According to PBEsol+D3(BJ), Hg2SSe [P3m1] (-2.4% biaxial strain in the (0001) plane) has a strain energy E_s of 6.666 meV/atom and an average in-plane stress (σ_xx + σ_yy)/2 (tensile > 0) of -1.635 GPa. At the SevenNet-l3i5 (machine-learned potential) level, Pb2ZrTiO6 [Amm2] (uniaxial [100] strain of +1%) shows a strain energy E_s of 0.455 meV/atom and a longitudinal stress in uniaxial tension (+) or compression (−) of 1.026 GPa.